Computed values

r²SCAN predicts that MoRuAl [No. 187] has a mean atomic volume of 15 Å³/atom.

GGA-PBEsol gives IrPt2PdSi4 [No. 6] a mean atomic volume of 15 Å³/atom.

PET-OMat-S (machine-learned potential) gives V2GaS4 [No. 141] (+2% axial strain in the [110] direction) a mean atomic volume of 19 Å³/atom.

PET-MAD-S 1.6 (machine-learned potential) gives AgNCO [No. 160] a mean atomic volume of 15 Å³/atom.